Calculated properties

Task: estimate the PBE result for InCu7O4 [P2/m] (+1.5% uniaxial strain along [001]).
Answer: total energy per atom referenced to zero strain 0.358 meV atom⁻¹ and uniaxial tensile stress (negative in compression) 0.620 GPa

Q: What does PBEsol give for NbMo3 [R-3m, no. 166]?
A: The lowest ω_opt(Γ) (< 0 if imaginary) is 162.1 1/cm.

Task: estimate the PBEsol result for Ge3Si5 [Cmm2, no. 35] ([010] axis strained uniaxially by +1.6%).
Answer: V/N 21.3 Å^3/atom

Task: estimate the PBEsol result for Ba3Y2S6 [I4/mmm, no. 139] (+3.38% [100]/[001] shear strain).
Answer: total energy per atom referenced to zero strain 0.733 meV atom⁻¹ and shear stress component 0.289 GPa